| formula | space group | case | functional | remark | result |
|---|---|---|---|---|---|
| tetragonal hafnium zirconium niobium oxide (HfZr2NbO8) | P-4m2, No. 115 | biaxial ε∥ = +0.75%, (001) plane | DFT (PBE) | doubtful: the average over energy may be far from the value at the Fermi level itself, and can even change the other way | density of states within about 0.4 eV of the Fermi level 0.253 states/eV per atom |
| orthorhombic FeGeSi | Cmmm, No. 65 | biaxial ε∥ = -3%, (001) plane | DFT (r2SCAN) | - | density of states within about 0.4 eV of the Fermi level 0.316 states/eV per atom; spin polarisation near the Fermi level -16.60 %; largest spin moment on one atom 1.405 μB |
| trigonal AlBN2 | P3m1, No. 156 | - | DFT (LDA) | doubtful | density of states within about 0.4 eV of the Fermi level 0.085 states/eV per atom |
| trigonal Hf2WSiO8 | P3m1, No. 156 | at p = 4 GPa | DFT (PBEsol) | - | density of states within about 0.4 eV of the Fermi level 0.365 states/eV per atom |
| cubic Ca3Au8 intermetallic | Im-3m, No. 229 | at p = 6 GPa | DFT (LDA) | - | density of states within about 0.4 eV of the Fermi level 0.415 states/eV per atom |
| AlTa3Co8 | P3m1 | - | DFT (PBE) | - | density of states within about 0.4 eV of the Fermi level 1.211 states/eV per atom; spin polarisation near the Fermi level -3.62 %; largest spin moment on one atom 0.160 μB |
| trigonal PbGe5C2 | P3m1, No. 156 | at p = 0.5 GPa | revPBE | - | density of states within about 0.4 eV of the Fermi level 0.184 states/eV per atom |
| trigonal tantalum tungsten nitride (Ta5W5N12) | P321, No. 150 | [11-20]–[1-100] shear strain: +4.5% | DFT (r2SCAN) | - | density of states within about 0.4 eV of the Fermi level 0.304 states/eV per atom |